When CdS (space group P63mc) (ε_[0001] = -1.5%, uniaxial) is calculated with DFT-PBEsol, the a-axis length is 4.134 Å, the c is 26.45 Å, the density ρ is 4.902 g/cc, the average nearest-neighbor distance is 2.513 Å, the distance from sulfur to the closest atom in its first coordination shell is 2.512 Å and the maximum first-shell S–neighbour separation r_max is 2.516 Å. In experiments on unstrained CdS (hexagonal, P63mc), the density is 4.826 g/cm³ (single crystal, 298 K).
We ran r2SCAN+D3(BJ) on AlGa3As4 (space group Cm) (remark: doubtful: it includes the strain energy of another functional's geometry) and found that its ΔE_f is -0.47 eV atom⁻¹.
When YSc2AlN4 (space group P2/m) is calculated with DFT-PBEsol, the G_H is 137.6 GPa, the Hill-averaged Young's modulus is 336.1 GPa, the isotropic Poisson ratio (VRH) is 0.221, the longitudinal sound velocity v_l (polycrystalline) is 8.982 km s⁻¹ and the polycrystalline shear wave velocity is 5.375 km s⁻¹.
We ran DFT-PBE on AlGeN2 (space group P63/mmc) and found that its density of states within about 0.2 eV of the Fermi energy is 0.368 states/eV per atom.